{"formula": "otherwise clean (110)-oriented GaAs surface", "case": "reaction H* + H* → H2(g) (recombinative desorption) at two bonded surface atoms (Ga-H and Sb-H), periodic surface cell, 1.35 nm²", "xc": "r²SCAN+rVV10", "d(H–H) at the TS (bond formed) [Å]": 1.22, "d(Ga–H) at the TS (bond cleaved) [Å]": 1.66, "d(Sb–H) at the TS (bond cleaved) [Å]": 2.02, "lower-bound estimate of the transition structure's imaginary frequency [cm⁻¹]": 1076}